the gas-phase protolysis SiHCl2F + HF → SiCl2F2 + H2; ωB97M-V//ωB97X-D3(BJ) (remark: this method missed its lab check on activation energies); H(TS) − H(separated reactants) at 298 K on the singlet (S = 0) surface: 127.4 kJ mol⁻¹
cobalt (Fm-3m, #225), P–vacancy complex, FM; PBEsol on rescaled RPBE geometries (remark: not checked against measurements); log₁₀ c_v for 50% P trapping at 100 °C (c_v in vacancies per host atom): -60.9; log₁₀ c_v for 50% P trapping at 400 °C (c_v in vacancies per host atom): -33.9; log₁₀ c_v for 50% P trapping at 800 °C (c_v in vacancies per host atom): -21.4
the second intermediate in the aqueous cleavage of the Si-C bond of Si(OH)2F-CH2SiH3 (a cluster model of SiC or SiCO) by two HF, 3 further explicit waters, etchant at 1 mol/L, its parts already together, associative path; at this point: adduct; ωB97M-V/SMD//B3LYP-D4; WBI(Si–C_leaving): 0.71; intrinsic atomic orbital partial charge on the central silicon atom: 1.87 e; IAO partial charge of the leaving carbon atom: -1.11 e
surface reaction Ti(CH3)Cl3(ad) → Ti(CH2)Cl3(ad) + H(ad) on the Si termination of C54-TiSi2(111) in the presence of 17.6 preadsorbed Ti atoms per nm², periodic surface cell of 1.36 square nanometres; harmonic transition-state theory on RPBE//rev-vdW-DF2 (remark: the program warned about an electronic state; may be too fast, as any rise to the separated fragments isn't counted); log10 γ at 300 °C, γ = reaction probability per gas-surface collision: 0.0